Calculated properties

V_N+F near the h-BN/1L-WSe2 interface, 1.9 Å into the h-BN from interface 1 by HISS (remark: one site in one model; one charge is only metastable; includes a wider rearrangement of the stack; its depth differs with its charge; the same calculation in HSE06 missed its lab check) => +1/0 transition energy above the valence-band top of single-layer WSe2 -0.23 eV
H_i near the a-HfO2/1L-WSe2 interface, monolayer WSe2, 0.3 Å from interface 1, O CN = 1 at q = +1, Hf CN = 1 at q = -1 by HSE06+D3(BJ) (remark: one site in one model; this method missed its lab check) => +1/-1 transition energy above the valence-band top of single-layer WSe2 1.59 eV, (+1/-1) defect level below EC of 1L WSe2 0.16 eV, +1/-1 CTL referenced to the VBM of amorphous HfO2 3.95 eV, conduction band minimum of amorphous HfO2 minus the (+1/-1) charge transition level 1.60 eV